r2SCAN predicts that Y2CuAl intermetallic (Fm-3m) has a formation enthalpy of -0.33 eV atom⁻¹.

r2SCAN+D3(BJ) predicts that WSSe (P-3m1) has a lattice parameter a of 3.233 angstrom, a lattice parameter c of 12.74 angstrom, a ρ of 8.491 g/cm^3, an average distance from each atom to its closest neighbor of 2.449 angstrom, a minimum distance from W to its nearest neighbors of 2.412 angstrom and a distance from tungsten to the furthest atom in its first coordination sphere of 2.524 angstrom.

PBEsol predicts that ordered Sn0.25Ge0.75Pb2 (P3m1) has a DOS within ~0.4 eV of EF of 0.262 states/eV per atom, a VRH shear modulus G of 12.37 GPa, an E_Hill of 33.28 GPa, a C11 of 53.05 GPa, a C12 of 24.00 GPa and a C13 of 28.45 GPa.

r2SCAN gives Ni5AuSn6 intermetallic (R-3) (under 4 GPa pressure) a lowest q = 0 optical phonon frequency ν_opt (minus sign if imaginary) of 71.87 cm-1.

HSE06 gives HfW2C2 (hafnium tungsten carbide) (C2/m) a calculated bandgap energy of 0.00 eV.

HISS+SOC gives CuIn4AlSe8 (copper indium aluminum selenide) (P-42m) a calculated minimum direct band gap of 1.726 eV and a harmonic mean of the directional hole effective masses of 0.471 mₑ.

HISS gives RhAlF6 (rhodium aluminum fluoride) (R-3) a lowest q = 0 optical phonon frequency ν_opt (minus sign if imaginary) of 141.4 cm-1.

PBEsol gives MgB2GeN4 (I-42m) (at 16 GPa) a V/N of 8.0 A^3/atom.